Simulation summary

| compound | space group | system | functional | remark | E_f [eV atom⁻¹] | experiment |
|---|---|---|---|---|---|---|
| KCuO | I4/mmm, no. 139 | - | SevenNet-l3i5 (machine-learned potential) | - | -1.01 | - |
| Pd2NiSn | Pmmn, no. 59 | - | TPSS | doubtful: it includes the strain energy of another functional's geometry | -0.41 | - |
| TaVN2 | Pmm2, no. 25 | - | PBEsol | - | -1.32 | - |
| Sb2CO5 | Imm2, no. 44 | - | vdW-DF2 | doubtful: it includes the strain energy of another functional's geometry | -1.21 | - |
| ordered NaCl0.5I0.5 | R-3m, no. 166 | - | RPBE | - | -1.52 | - |
| IrPtCoAl3 | P4mm, no. 99 | - | PBE | - | -0.81 | - |
| HfTiSn2O8 | I-42m, no. 121 | - | PBE | doubtful: it includes the strain energy of another functional's geometry | -2.30 | - |
| AgNa7O4 | R-3m | - | PBE+D3(BJ) | doubtful: it includes the strain energy of another functional's geometry | -0.91 | - |
| ordered In0.5Ga0.5N | P3m1, no. 156 | 12% unlike-species pairs, P3m1 ordering | PBE | doubtful: it includes the strain energy of another functional's geometry | -0.08 | - |
| SnPtTe4 | P-3m1, no. 164 | - | PBE+D3(BJ) | - | -0.27 | - |
| AgAuReCl6 | R3 | - | rev-vdW-DF2 | - | -0.52 | - |
| ordered GaP0.75As0.25 | I-42m, no. 121 | - | PET-OMAD-S (machine-learned potential) | - | -0.38 | - |
| Al2InGaO6 | P-6m2 | - | r2SCAN | doubtful: it includes the strain energy of another functional's geometry | -2.21 | - |
| B20 cobalt monogermanide | - | - | PW91 | doubtful: it includes the strain energy of another functional's geometry | -0.17 | - |
| GaAlN2 | F-43m | - | PBEsol | - | -1.06 | - |
| BiNbC2 | P6_3mc, no. 186 | - | PBE | doubtful: it includes the strain energy of another functional's geometry | 0.77 | - |
| Ga2NI | P-6m2 | - | rVV10 | - | -0.08 | - |
| Al2AsSb | P3m1 | - | PBEsol | - | -0.24 | - |
| TiCrSb2 | P-3m1, no. 164 | - | PW91 | doubtful | -0.20 | - |
| calcium carbide | R-3m, no. 166 | - | PBEsol | - | 0.11 | CaC2 (C11, I4/mmm): formation enthalpy = -59.8 kJ/mol (298 K) |
| C14 Be2Fe | P6_3/mmc, no. 194 | - | PW91 | doubtful: it includes the strain energy of another functional's geometry | -0.27 | - |
| nevskite (bismuth monoselenide) | - | - | LDA | - | -0.27 | formation enthalpy = -46.1 kJ/mol (298.15 K) |
| RhCu5Al2 | R-3m, no. 166 | - | r2SCAN | - | -0.25 | - |
| La5Bi3 | P6_3/mcm, no. 193 | - | revTPSS | doubtful: it includes the strain energy of another functional's geometry | -0.90 | - |